First-principles data

crystal  space group  system  functional  remark  result
orthorhombic ordered Mg<sub>0.5</sub>Zn<sub>0.5</sub>O  Pmc2<sub>1</sub>  Pt<sub>Mg</sub>, an ordered alloy  hybrid DFT (HSE06)  -  highest stable charge 2 e
Ge4Se3S  P-1  Co on Ge's site, an ordered alloy, on the 2i site with 1 S + 2 Se neighbours at a mean 2.53 Å  hybrid DFT (HSE06)  this method missed its lab check  highest stable charge 0.00 e; lowest stable charge -1 e